Task: estimate the transition-state theory on r²SCAN+rVV10 result for tricarbonyl(trimethylenemethane)ruthenium adsorbed on a full inhibitor layer of HCOOH (bound by HCOOH + OH* → CHO2* + H2O; 1.4 per nm²), less one molecule per cell, on methylated amorphous SiO2 (a model of SiOCH), with 2.8 Si-CH3 and 1.4 OH per nm² (1.45 nm² cell, gas at 10 Pa) (remark: not checked against measurements; one patch of a glass that a learned potential made; the slab may have a lower form; with estimated vibrations).
Answer: log₁₀ of the equilibrium fractional surface coverage of the undissociated molecule at 250 °C, reactions excluded -9.3

Q: What does transition-state theory on rev-vdW-DF2//r²SCAN+rVV10 give for tricarbonyl(trimethylenemethane)ruthenium adsorbed on a full inhibitor layer of ethanethiol (bound by EtSH → C2H5S* + ½ H2; 6.3 per nm²) on bare Ru(0001) (1.57 nm² cell, gas at 10 Pa) (remark: not checked against measurements; with estimated vibrations)?
A: The log₁₀ of the equilibrium fractional surface coverage of the undissociated molecule at 250 °C, reactions excluded is -11.8.

Q: What does transition-state theory on r²SCAN+rVV10 give for methoxo(methyl)bis(methylcyclopentadienyl)hafnium adsorbed on a full inhibitor layer of acetylacetone (enol) (bound by Hacac + NH2* → C5H7O2* + NH3; 3.4 per nm²) on a-Si$_{3}$N$_{4}$ surface bearing 4.3 NH$_{2}$ groups and 4.3 NH groups per nm² (1.16 nm² cell, gas at 10 Pa) (remark: not checked against measurements; one patch of a glass that a learned potential made; the slab has a lower form; with estimated vibrations)?
A: The log₁₀ of the equilibrium fractional surface coverage of the undissociated molecule at 250 °C, reactions excluded is -8.0.

Q: What does transition-state theory on optB88-vdW//r²SCAN+rVV10 give for tetrakis(dimethylamido)hafnium adsorbed on a full inhibitor layer of methanethiol (bound by MeSH + OH* → CH3S* + H2O; 3.3 per nm²) on amorphous HfO$_{2}$ surface bearing 6.7 OH groups per nm² (1.19 nm² cell, gas at 10 Pa) (remark: not checked against measurements; one patch of a glass that a learned potential made; with estimated vibrations)?
A: The log₁₀ of the equilibrium fractional surface coverage of the undissociated molecule at 250 °C, reactions excluded is -10.1.

Q: What does transition-state theory on optB88-vdW//r²SCAN+rVV10 give for MoO2Br2 adsorbed on amorphous Al$_{2}$O$_{3}$ surface bearing 7.2 OH groups per nm² (1.11 nm² cell, gas at 10 Pa) (remark: not checked against measurements; includes a surface proton's move; one patch of a glass that a learned potential made; the slab has a lower form)?
A: The log₁₀ of the equilibrium fractional surface coverage of the undissociated molecule at 250 °C, reactions excluded is -0.2.

Task: estimate the transition-state theory on r²SCAN+rVV10 result for pentakis(dimethylamido)tantalum adsorbed on a full inhibitor layer of aniline (bound by aniline → C6H6N* + ½ H2; 2.0 per nm²), less one molecule per cell, on clean W(110) (1.48 nm² cell, gas at 10 Pa) (remark: not checked against measurements; with estimated vibrations).
Answer: log₁₀ of the equilibrium fractional surface coverage of the undissociated molecule at 250 °C, reactions excluded -4.6

Task: estimate the transition-state theory on optB88-vdW//r²SCAN+rVV10 result for (benzene)(1,3-cyclohexadiene)ruthenium adsorbed on a full inhibitor layer of acetic acid (bound by AcOH → C2H3O2* + ½ H2; 5.6 per nm²) on bare TiN(100) (1.78 nm² cell, gas at 10 Pa) (remark: not checked against measurements; with estimated vibrations).
Answer: log₁₀ of the equilibrium fractional surface coverage of the undissociated molecule at 250 °C, reactions excluded -8.2